Computed values

## layer of adsorbed Cl atoms on Mo/Si-terminated tetragonal MoSi2(110), surface cell area 1.25 nm²
r²SCAN+rVV10//rev-vdW-DF2 results
remark: not checked against measurements; the surface itself rearranges
average formation energy per adsorbate at a coverage of 12.0 nm⁻², relative to gas-phase Cl2: -1.53 eV

## Bi-for-S substitution in a freestanding 1T-phase SnS2 monolayer
r²SCAN+rVV10+SOC results
remark: such values missed their lab check
trap level Et − Ev (0/+): 0.89 eV
trap depth Ec − Et (0/+): 1.06 eV
(+1/0) transition level referenced to vacuum: -6.22 eV
trap level Et − Ev (-/0): 1.49 eV
trap depth Ec − Et (-/0): 0.46 eV
(0/-1) transition level referenced to vacuum: -5.62 eV

## (0001)-oriented α-Al2O3 with its surface hydroxylated to 15.3 bridging OH per nm², surface O atom (bonded to H and 2 Al, and to Al of the adsorbate; donating 2 H bonds to O; 0.2 Å above the adsorbate-free surface's top heavy atom) beside intact adsorbed AlEt3, adsorption density 0.73 nm⁻²
HSE06 ΔSCF on r²SCAN+rVV10 geometries results
remark: its lab check passed, but had no case like this
O 1s core ionization energy (relative to the vacuum level of the surface with no adsorbate, calibrated using one experimental peak): 536.28 eV
O 1s chemical shift referenced to the substrate's own O 1s line: 2.13 eV

## amorphous In-Ga-Zn-O (In:Ga:Zn = 3:1:2), O atom (bonded to 2 In and 2 Zn; 3.52 Å from the defect) at an O vacancy holding one H (charge -1; as H on metal; the missing O was bonded to 1 In, 1 Ga and 2 Zn; nearest metals Zn at 1.9 Å, Ga at 1.9 Å, Zn at 2.4 Å, In at 3.2 Å and Ga at 3.4 Å)
r2SCAN meta-GGA results
remark: such values missed their lab check; a learned potential made the glass; it may ionize in a larger cell; metals trap two of the electrons, and in HSE06 such forms are almost never as stable as charge +1
¹⁷O quadrupolar coupling constant C_Q: -1.62 MHz
η (EFG): 0.76

## amorphous InGaZnO4, Zn atom (bonded to 5 O; to 4 O without the defect; 3.76 Å from the defect) at interstitial H (charge +1; as a hydroxyl; nearest metals Zn at 2.3 Å, In at 2.5 Å, In at 2.6 Å, Ga at 2.8 Å and Zn at 3.0 Å)
r2SCAN meta-GGA results
remark: such values missed their lab check; a learned potential made the glass
⁶⁷Zn quadrupolar coupling constant C_Q: 18.6 MHz
η (EFG): 0.63

## Pca2₁ Hf0.5Zr0.5O2, (001) film biaxially strained by -1%, one Hf16Zr16O64 SQS, P reversal in 32 f.u., lowest path found, path unconstrained
r²SCAN+rVV10 results
remark: not checked against measurements
ferroelectric switching barrier: 33.2 meV per formula unit

## isolated neutral Y–Os diatomic system, pair energy minus the sum of the isolated-atom energies, lowest state found
scalar-relativistic PBE0 results
remark: not checked against measurements; lacks spin-orbit coupling, which matters here
energy relative to the separated atoms at R = 1.1 Å: 135.2 eV
energy relative to the separated atoms at R = 1.2 Å: 81.44 eV
energy relative to the separated atoms at R = 1.3 Å: 48.02 eV
energy relative to the separated atoms at R = 1.4 Å: 27.10 eV
energy relative to the separated atoms at R = 1.5 Å: 14.08 eV
energy relative to the separated atoms at R = 1.6 Å: 6.169 eV

## pseudomorphic Co on clean TiN(100)
r²SCAN+rVV10 results
pseudomorphic biaxial strain against a bcc (100) layer at unchanged atomic volume (positive if stretched): 8.2 %

## gas-phase dissociation (SiMeCl2)2 → CH3SiCl2SiCl2CH2 + H, parent molecule: 1,1,2,2-tetrachloro-1,2-dimethyldisilane
ωB97M-V//ωB97X-D3(BJ) results
remark: not checked against measurements
BDE(0 K): 4.34 eV

## protonolysis reaction In(CH3)3(g) + N2H4(g) → In(NH2NH)(CH3)2(g) + CH4(g)
ωB97X-D3(BJ) results
In–C bond distance (reacting bond, first reactant): 2.15 Å
first-reactant Mayer bond order for the In–C bond that undergoes reaction: 1.03
Hirshfeld partial charge on the In atom of the first reactant: 0.60 e
d(H–N) of the reacting bond in the second reactant: 1.02 Å
BO_Mayer(H–N) of the reacting bond in reactant 2: 0.99

## wurtzite AlN alloyed with B and La at 8.33% and 8.33% of the cation sites, respectively, stress-free, Al40B4La4N48 SQS supercell, one configuration
DFT (PBEsol) results
static dielectric tensor component ε11 = ε22 at constant strain (3 ∥ c): 11.10
static dielectric constant parallel to c at constant strain, ε∥^S: 12.28

## F dopant at the O site of amorphous In-Ga-O with cation ratio In:Ga = 1:5, at an O site with original bond lengths of 1.82 and 1.85 Å (Ga–O) and 2.13 Å (In–O), EF at the CBM, relative to ½F2 and ½O2
HISS results
remark: a learned potential made the glass; not checked against measurements; one site in one model
formation energy in charge state +1: 0.61 eV

## amorphous Si4O5N2, reaction Si-O + H2O → Si-OH + H-O of one molecule with one Si-O bond, at one 1.65 Å bond picked for a low transition state, with the attacked Si bonded to 2 O and 2 N, and the leaving O to 2 Si at an angle of 91° to the bond
r²SCAN+rVV10 results
remark: a learned potential made the glass; the highest of 2 saddles
ZPE correction to the TS energy (relative to the gas-phase molecule and the empty glass): 0.04 eV

## otherwise H-covered 4H-SiC(11-20), reaction NH2* → NH* + H* (decomposition of an adsorbed fragment; the group's H moves to a surface C atom that is bonded to its site) at two bonded surface atoms (Si-NH2 and bare C), 1.07 nm² cell
RPBE//r²SCAN+rVV10 results
remark: r2SCAN+rVV10 missed its lab check on barriers
Ea: 2.09 eV
barrier for the reverse reaction: 1.69 eV

## a free-standing (110) film of 8 cation layers cut from polar orthorhombic (Pmn21) HfO2, indexed on a 3.4 × 5.1 × 3.8 Å cell, bare
one-shot HSE06 on r²SCAN+rVV10 orbitals and geometries results
remark: this method missed its lab check; the k-mesh can miss a band edge
average bulk-referenced IP of the two surfaces: 7.94 eV

## gas-phase reaction AlBr3(NH3) → AlBr3 + NH3
ωB97M(2)//PBE0-D3(BJ) results
remark: this method missed its lab check
reaction enthalpy for bond cleavage at 298 K: 151.1 kJ mol⁻¹

## amorphous MoO3 with 4.1 OH/nm² (model of the native oxide on Mo), reaction O-H* + Ru(tmm)(CO)3 → O-Ru(CO)3(tmm·H)* (Ru(tmm)(CO)3 = tricarbonyl(trimethylenemethane)ruthenium), 1.46 nm² supercell, gas pressure 10 Pa
transition-state theory on HSE06-D3(BJ)//r²SCAN+rVV10 results
remark: r2SCAN+rVV10 missed its lab check on sticking probabilities; one patch of a glass that a learned potential made; the product can fall back, so it assumes a further step that takes 1 s
log10 of the net rate per site in s⁻¹ at 150 °C, ignoring competing reactions: -0.2
log10 of the net rate per site in s⁻¹ at 250 °C, ignoring competing reactions: -1.2
log10 of the net rate per site in s⁻¹ at 350 °C, ignoring competing reactions: -3.1
log10 of the net rate per site in s⁻¹ at 450 °C, ignoring competing reactions: -4.5

## amorphous In-Ga-Zn-O (In:Ga:Zn = 1:3:6), O atom (bonded to 1 Ga and 3 Zn; 3.90 Å from the defect) at an O vacancy (charge +2; the missing O was bonded to 1 In and 2 Zn; nearest metals In at 2.1 Å, Zn at 2.3 Å, Zn at 3.0 Å, Ga at 3.3 Å and Zn at 3.4 Å)
HSE06 on r²SCAN geometries results
remark: such values missed their lab check; a learned potential made the glass
¹⁷O quadrupolar coupling constant C_Q: -3.61 MHz

## Ba-doped antipolar orthorhombic Pbca HfO2 with 3.12% Ba on the cation sites and 1.56% charge-compensating O vacancies on the O sites, coherent with the (111) plane of the polar phase at +2% biaxial strain, in its own most stable orientation, one SQS supercell (Hf31BaO63)
r2SCAN meta-GGA results
remark: not checked against measurements
theoretical band gap (counting any defect levels): 4.64 eV

## Ca-substituted perovskite SrHfO3 (6 Ca on Sr sites per 8 formula units), one special quasirandom structure, stress-free
HSE06 on r²SCAN+rVV10 geometries results
remark: not checked against measurements
E − 0.25 E(perovskite SrHfO3) − 0.75 E(perovskite CaHfO3): 38.7 meV per formula unit

## V_O in amorphous In-Ga-Zn-O (In:Ga:Zn = 1:3:2 at. ratio), Δμ = 0 relative to ½O2, EF = CBM, sample 7 with 168 atoms
HSE06 (relaxed in HSE06) results
remark: a learned potential made the glass; not checked against measurements; the highest saddle's energy is only estimated
sum of the lowest formation energy and the long-range migration barrier, charge +2: 4.75 eV

## gas-phase dissociation SiI(OMe)⁻ → SiI + OCH3⁻
ωB97M-V//ωB97X-D3(BJ) results
remark: not checked against measurements
dissociation energy (T = 0 K): 3.97 eV

## H/Si(110) (H-capped everywhere but the reacting site), band of the umbrella of CH3 bonded to Si (one mode per cell) at the reacting site after the step SiH3CH3(g) → SiH2CH3* + H* (at two bonded surface atoms (bare Si and bare Si)), cell area 1.3 nm²
rev-vdW-DF2 results
remark: not checked against measurements; the product may have lower forms
IIR per cell (E ⊥ surface): 2.4 km/mol

## the aqueous conversion of [Cu(C4H4O5)(H2O)5] (octahedral, doublet, ligand bound by 1 carboxyl O, protonated at alcohol O) to [Cu(C4H4O5)(H2O)3] (octahedral, doublet, ligand bound by 1 alcohol OH and 2 carboxyl O, protonated at coordinated alcohol O), balanced by liquid water; ligand, in any protonation state: L-malate
LC-ωPBE-D3(BJ)/SMD//B3LYP-D4 with no outer waters results
remark: not checked against measurements
standard ΔG at 25 °C: -27.0 kJ mol⁻¹

## Ir2P (Fm-3m), geometry optimized at the r²SCAN level
HSE06 + Boltzmann transport with a constant mean free path results
remark: not checked against measurements; the lattice has imaginary phonons at 295 K in one or more functionals
transverse ordinary magnetoresistance Δρ/ρ0 (three-axis mean, B × mean free path = 100 T·nm): 0.45 %
transverse ordinary magnetoresistance Δρ/ρ0 (three-axis mean, B × mean free path = 1000 T·nm): 15 %
longitudinal orbital magnetoresistance Δρ/ρ at Bℓ = 100 T nm, averaged over three axes: 0.13 %
longitudinal orbital magnetoresistance Δρ/ρ at Bℓ = 1000 T nm, averaged over three axes: 3.0 %

## gas-phase reaction AlMe(NH2)2 → AlMe(NH2) + NH2
a collision-limit estimate on PBE0-D3(BJ) results
remark: not checked against measurements
log10 k∞ (s⁻¹), upper bound, 200 °C: -28.9
log10 k∞ (s⁻¹), upper bound, 300 °C: -20.7
log10 k∞ (s⁻¹), upper bound, 400 °C: -14.9

## Ge-doped t-Hf0.25Zr0.75O2 (P42/nmc, 3.12% Ge on cation sites), stress-free, Zr24Hf7GeO64 SQS supercell, one configuration
r²SCAN+rVV10 results
ECN of O: 3.2
average bond length of O: 2.127 Å

## Pca2_1 ZrO2 (101) slab in vacuum (8 cation layers), polar axis ∥ c, surface O-to-F exchange (2 F per O) at a coverage of 2 exchanged O per 37 Å² on each face
r²SCAN+rVV10 results
remark: not checked against measurements; it may have no barrier to the lower form; only metastable
mean bond length of F bound to 3 cations (inside the film): 2.26 Å
mean Bader charge of F bound to 3 cations (inside the film): -0.81 e

## SiH3Cl adsorbed on Si-terminated NiSi2(111) precovered with 3.3 (EtCp) per nm², surface cell area 1.54 nm²
rev-vdW-DF2 results
remark: this method missed its lab check on clean surfaces; the layer has a lower arrangement that the search missed; the search may have missed a lower arrangement of the layer
E_ads (negative if bound): -0.33 eV

## a-Ta2O5 (4.7 OH/nm²) after the reaction O-H* + Ru(EtCp)2 → O-Ru(EtCp)* + EtCpH, H2 adsorbed, 1.27 nm² supercell
transition-state theory on HSE06-D3(BJ)//r²SCAN+rVV10 results
remark: not checked against measurements; one patch of a glass that a learned potential made; the adsorbed molecule has a nearly broken bond; the slab has a lower form
Arrhenius activation energy Ea,des for desorption of the intact molecule, T = 250 °C: 0.44 eV
log10 of the molecular desorption rate constant in s⁻¹ at 150 °C: 10.3
log10 of the molecular desorption rate constant in s⁻¹ at 250 °C: 11.3
log10 of the molecular desorption rate constant in s⁻¹ at 350 °C: 12.0
log10 of the molecular desorption rate constant in s⁻¹ at 450 °C: 12.5

## CH3C(O)NCH2* → CH3C(O)NCH* + H* on Cu(111)
RPBE//rev-vdW-DF2 results
remark: not checked against measurements
ΔrE for separately adsorbed species: 0.80 eV

## the aqueous cleavage of the Si-O bond of Si(OSiH3)2(OH)-OSiH3 (a cluster model of SiO2) by water (helped by acetic acid), 3 further explicit waters, etchant at 1 mol/L, associative path
r²SCAN-D4/SMD//B3LYP-D4 results
remark: this method missed its lab check
free energy of the pre-reaction complex with respect to the isolated reactants at 25 °C: 10.9 kJ mol⁻¹
Gibbs free energy of the first transition state (Si-O bond formation) relative to the separated reactants at 25 °C: 61.1 kJ mol⁻¹
ΔG(separated reactants → intermediate adduct) at 25 °C: 52.2 kJ mol⁻¹
free energy of the second transition state (Si–O bond breaking and 2 hydrogen transfers) with respect to the isolated reactants at 25 °C: 71.1 kJ mol⁻¹
G(product complex) − G(separated reactants) at 25 °C: 22.5 kJ mol⁻¹